{"formula": "Sn", "sg": "I4/mmm, tetragonal", "xc": "r2SCAN+rVV10", "formation enthalpy [eV atom⁻¹]": 0.12, "observed": "Sn (grey, Fd-3m): formation enthalpy = -2.1 kJ/mol (298 K)"}
{"formula": "CsCu2I4LaO", "sg": "P2/m, monoclinic", "xc": "PBEsol", "formation enthalpy [eV atom⁻¹]": -1.33}
{"formula": "C2Sc3Zr", "sg": "R-3m, rhombohedral", "xc": "r²SCAN", "formation enthalpy [eV atom⁻¹]": -0.60}
{"formula": "C54 Ge2Ti", "xc": "PBEsol", "formation enthalpy [eV atom⁻¹]": -0.52}
{"formula": "W2SeS3", "sg": "Cmce", "xc": "r2SCAN+rVV10", "formation enthalpy [eV atom⁻¹]": -0.84}
{"formula": "O6PtV2", "sg": "C2/c, monoclinic", "xc": "r2SCAN+U", "formation enthalpy [eV atom⁻¹]": -1.90}
{"formula": "La2NS", "sg": "R-3m", "xc": "r²SCAN", "formation enthalpy [eV atom⁻¹]": -1.97}
{"formula": "Ba3CaMg2Sn3", "sg": "P4/nmm, tetragonal", "xc": "r²SCAN", "formation enthalpy [eV atom⁻¹]": -0.72}
{"formula": "Co2PSi", "sg": "C2/m, monoclinic", "xc": "r²SCAN", "formation enthalpy [eV atom⁻¹]": -0.35}
{"formula": "FeGa", "sg": "P4/mmm, tetragonal", "xc": "OFR2", "formation enthalpy [eV atom⁻¹]": -0.11}
{"formula": "GeHP", "sg": "R3m, rhombohedral", "xc": "HSE06+D3", "formation enthalpy [eV atom⁻¹]": 0.09}
{"formula": "Co2Sb3As", "sg": "P-1", "xc": "r²SCAN", "formation enthalpy [eV atom⁻¹]": -0.13}